ωB97X-D3(BJ) predicts that the gas-phase abstraction pathway from SnCl4 + GeH3 to SnCl3 + GeH3Cl has a molar activation entropy from infinitely separated reactants along the doublet reaction path at 1 bar and 298 K of -111.2 J/(mol K) and a zero-point energy of the doublet transition state relative to the separated reactants of 1.6 kJ/mol.
DD-r2SCAN gives the complex formed by a nitrogen-on-oxygen substitution and a nitrogen-on-oxygen substitution in cuprite Cu2O (lowest formation energy configuration for each q) (remark: the spin is unsure; not checked against measurements) a trap level Et − Ev (0/-1) of 0.51 eV, a pressure coefficient of ε(0/-1) − EV of -3 meV/GPa and a pressure dependence of the (0/-1) level depth below EC, d(EC − ET)/dP of 24 meV/GPa.
HSE06 on r2SCAN geometries predicts that the recoil ejection of Cl from the surface of pristine Ge(100) in the p(2×2) buckled-dimer reconstruction after an uptake of 6.3 HCl nm⁻² (outermost Cl coordinated to 1 Ge of the surface, kicked straight out along the normal, lateral cell area 1.28 nm², 0 K) (remark: the same calculation in r2SCAN missed its lab check on differences between elements' cohesive energies) has a neutral Cl removal energy at frozen geometry of 3.78 eV.
DFT-PBEsol predicts that the band of the Si-H stretch of SiH bonded to two Ge and Si (one mode per cell) at the reacting site after the step SiH2* → SiH* + H* (bridging neighbouring atoms of two dimers in one row (Ge and Ge)) on otherwise clean Si(001)-2×1, with its top layer of Ge (2.4 nm² cell) (remark: not checked against measurements; the product may have lower forms; rough, from few k-points) has a per-cell infrared absorption intensity summed over x and y in the surface plane of 340 km/mol.
r2SCAN ΔSCF on r2SCAN+rVV10 geometries predicts that a C atom (bonded to 3 H and N; one of 8 alike) of intact adsorbed Zr(NMe2)4 on α-cristobalite SiO2(101) surface with 4.9 F atoms per nm² (0.61 nm⁻² coverage) (remark: not checked against measurements; at best metastable, as a reacted form is lower) has a core-electron binding-energy shift, C 1s, relative to C bonded to 3 H and N in Zr(NMe2)4 gas, averaged over 8 such sites of 0.52 eV, an initial-state part of the C 1s shift (relative to C bonded to 3 H and N in gaseous Zr(NMe2)4, a mean over 8 such atoms) of 1.02 eV and a final-state contribution to the C 1s core-level binding-energy shift relative to C bonded to 3 H and N in gas-phase Zr(NMe2)4, averaged over 8 such atoms of -0.50 eV.
RPBE gives W replacing Mo at the (114)[1-10] STGB in C11b MoSi2 (one solute per 0.81 nm² of boundary area) (remark: not checked against measurements; the fracture surfaces are metastable) a solute-induced change in the work of separation per solute atom in the Rice-Wang model, lowest-energy site on either fracture surface (negative = embrittling) of 0.03 eV.
DFT-r2SCAN gives hcp-Ru STGB (11-24)[1-100] with Mg solute (Ru substitutional site, 2.6 Å off the boundary plane, 1 solute/0.65 nm²) (remark: this method missed its lab check) an E_seg vs. substitutional solute in bulk Ru (E_seg < 0: segregation favored) of 0.05 eV.
DFT-r2SCAN gives the complex formed by an indium-on-tin substitution and a nitrogen-on-oxygen substitution in rutile SnO2 (charge +3, C1 symmetry, atom: the defect's N, with 2 O and 1 In as neighbours) an on-site IFC along the stiffest principal axis (rest of the lattice fixed) of 37.0 eV/Å², an on-site force constant along the intermediate principal axis (all other atoms fixed) of 24.9 eV/Å² and an on-site IFC (softest axis, other atoms fixed) of 6.55 eV/Å².
r2SCAN+rVV10 gives wz-AlN:Mg,Mo with 6.25% Mg and 2.08% Mo as percentages of all cation sites (zero stress, single Al44Mg3MoN48 SQS, homogeneous polarization switching via the nonpolar h-BN-like phase) a mean anion displacement relative to the cations of 1.165 Å and an effective charge per anion over the polarization reversal path of -2.99 e.
DFT-r2SCAN gives vacancy-assisted silver migration in Au [Fm-3m, cubic] (substitutional on the Au site, paired with V_Au) (remark: this method missed its lab check on differences between solutes) a Q with thermal equilibrium vacancies of 0.98 eV and an extrinsic diffusion activation energy (fixed vacancy concentration) of 0.55 eV.
PBEsol ΔSCF on HSE06 geometries gives a Si atom (bonded to 1 O at 1.66 Å and 3 Si at 2.35 to 2.39 Å; 5.2 Å from the defect's centre; 1.0 Å into the Si from the interface) at interstitial H (charge -1; 1.3 Å into the amorphous SiO2 from the interface) in a stack of SiO2-covered Si(110) (remark: atoms' shifts narrowly missed their lab check; one small model of the interface; the frozen core made Si's shifts 12% too large in test molecules) a Si 2p core-level binding-energy shift ΔEB from the average peak position inside the pristine silicon of 0.55 eV, an initial-state contribution to the Si 2p core-level shift relative to the mean line position inside the defect-free Si of 0.19 eV and a final-state relaxation part of the Si 2p chemical shift vs. the average line inside defect-free silicon of 0.36 eV.
HSE06 on r2SCAN geometries gives an O atom (bonded to 1 In and 3 Ga; 3.24 Å from the defect) at an O vacancy (charge 0; the missing O was bonded to 1 In and 2 Ga; nearest metals Ga at 1.2 Å, In at 2.2 Å, Ga at 2.6 Å, Ga at 2.8 Å and Ga at 3.5 Å) in amorphous In-Ga-O with In:Ga = 1:2 (remark: such values missed their lab check; a learned potential made the glass) a ¹⁷O QCC (C_Q) of 2.28 MHz.
optB86b-vdW predicts that 4-layer MoS2 with AbA CaC AcA CaC stacking (sites labeled bottom to top, uppercase for anions and lowercase for cations) (remark: not checked against measurements; this method probably binds layers somewhat too strongly) has a binding energy per interface between layers of 25.29 meV/Å^2.
r2SCAN on HSE06 geometries gives the complex formed by a nitrogen-on-carbon substitution and a titanium-on-silicon substitution in 4H-SiC (4H polytype, charge 0, spin 1/2, on the hexagonal site of C and the quasi-cubic site of Si, about Cs symmetry, nucleus: C with 3 Si at 1.85 Å and 1 Ti at 2.13 Å, 2.13 Å from the atom with the most spin) (remark: in a test radical the isotropic part was over 25% off the all-electron value) an A_iso(¹³C) of -13.2 MHz and a dipolar part of the ¹³C hyperfine interaction, (A∥ − A_iso)/2 of -0.83 MHz.
PBEsol ΔSCF on r2SCAN+rVV10 geometries predicts that an F atom (bonded to C; one of 6 alike) of intact adsorbed hexafluoroacetylacetone (enol) on bare β-Si3N4 (0001) surface (0.67 nm⁻² coverage) (remark: not checked against measurements; the surface is metastable, as it has a lower form; at best metastable, as a reacted form is lower) has a F 1s chemical shift relative to F bonded to C in gas-phase Hhfac, mean over 6 alike atoms of -0.98 eV.
DFT-HSE06 predicts that an arsenic-on-oxygen substitution in α-Al2O3 [R-3c, rhombohedral] (charge-neutral, 1 unpaired spin) has an on-site force constant of As along the softest direction of 9.7 eV/Å², an intermediate principal on-site spring constant k_mid of arsenic of 29.3 eV/Å² and an on-site spring constant k_max of arsenic in the direction of greatest stiffness of 41.1 eV/Å².
a mean-field microkinetic model on optB88-vdW//rev-vdW-DF2 (worse than guessing on published processes) gives thermal ALD of Ni2Al3 on Al-terminated Ni2Al3(10-11) from Ni(iPr-dad)2, then AlCl3, then H2 (doses: 10 Pa for 2 s then 100 Pa for 10 s then 100 Pa for 10 s, with 5 s purges, iPr-dad: 1,4-diisopropyl-1,4-diazabutadiene) (remark: this model missed its lab check; the precursor already loosens a ligand as it lands; the model has no sink for the precursor's carbon, so any that stays limits growth; no growth of Ni2Al3, with solid AlN favoured; that may be false, as this functional puts deposition too far uphill; not yet steady) a net Al GPC at 300 °C of -0.028 atoms/nm² and a net Ni GPC at 300 °C of -0.018 atoms/nm².
DFT-r2SCAN gives an O atom (bonded to 3 In and 1 Zn; 3.44 Å from the defect) at interstitial H (charge -1; as a hydroxyl; nearest metals In at 2.2 Å, In at 2.5 Å, Zn at 2.5 Å, In at 2.9 Å and Zn at 3.2 Å) in amorphous In-Zn oxide (In:Zn = 2:1) (remark: such values missed their lab check; a learned potential made the glass; it may ionize in a larger cell; metals trap two of the electrons, and in HSE06 such forms are almost never as stable as charge +1; the sign means little, as η is near 1) a ¹⁷O QCC (C_Q) of 2.32 MHz and an EFG asymmetry parameter η of 0.99.
DFT-r2SCAN gives SnS-structured monolayer SnGeSSe with Ge and Se uppermost and Sn and S lowermost (structure relaxed starting from a polar configuration) (remark: not checked against measurements) a valence band edge Ev relative to the vacuum above the top surface of -5.256 eV and a conduction-band minimum (CBM) measured from the upper-surface vacuum level of -3.550 eV.
r2SCAN+rVV10 on rescaled rev-vdW-DF2 geometries predicts that the Pt(111) surface bearing a layer of atomic N (10.6 N/nm²) (remark: the same calculation in rev-vdW-DF2 missed its lab check on pure metals; metastable, as a structure with two adatoms bonded lies lower) has an average binding energy per N with μ_N = E(NH3, g) − (3/2) E(H2, g), negative if exothermic of 2.05 eV.
DFT-r2SCAN predicts that an O atom (bonded to 3 In; 3.82 Å from the defect) at interstitial H (charge -1; as H on metal; nearest metals In at 1.8 Å, In at 1.9 Å, In at 3.0 Å, In at 3.1 Å and In at 3.1 Å) in amorphous In-Ga-O with In:Ga = 3:1 (remark: not checked against measurements; a learned potential made the glass; usually not the lowest form at this charge; without the cell's charged background, about 0.2 eV higher per unit of positive charge; with the core hole its sign may differ) has an initial-state chemical shift of the O 1s binding energy from its mean in the defect-free film of -0.76 eV and a ΔEB(O 1s, initial state) with respect to the same site in the defect-free cell of -0.35 eV.
DFT-HSE06 predicts that the complex formed by a zinc-on-aluminum substitution and a zinc-on-aluminum substitution in wurtzite AlN [P63mc, hexagonal] (charge -1, spin 1/2, about Cs symmetry, nucleus: N with 2 Al at 1.86 Å and 2 Zn at 2.03 to 2.10 Å, with the most spin) has a p contribution to the site's PAW-sphere spin magnetisation of 0.392 electrons.
DFT-HSE06 gives W on As's site in monoclinic As2Se3 [P21/c] (on the 4e site with 3 Se neighbours at a mean 2.43 Å) (remark: a lower state may be missing) a most positive stable charge state of 2 e and a lowest value of q among the stable charge states of -1 e.
DFT-r2SCAN predicts that vacancy-compensated Be-doped HfO2 (monoclinic, P21/c) with 3.12% Be on cation sites and 1.56% vacancies on O sites (on a (001) polar-phase template at 0% epitaxial strain, in its own energetically favored orientation, one Hf31BeO63 quasirandom configuration) (remark: not checked against measurements) has a total energy difference with respect to the Pca2_1 ferroelectric film of -58.0 meV per formula unit.